Calculated properties

Q: What does HSE06 hybrid DFT give for intermetallic Ag5Au2 [#139] (+2% biaxial strain in the (100) plane)?
A: The computed band gap is 0.00 eV.

Q: What does HISS give for intermetallic Fe6Cu3PdNi2 [#123] (-2.25% biaxial strain in the (001) plane)?
A: The net spin moment is 1.67 μ_B/atom.